First-principles data

compound & method & barrier height for holes going from the film to the substrate [eV] & barrier height for electrons going from the substrate to the film [eV] \\
\hline
cubic NbRuSb(110) on cubic MgRh2O4(110) & r2SCAN+rVV10 with HSE06 band edges & 1.14 & -0.99 \\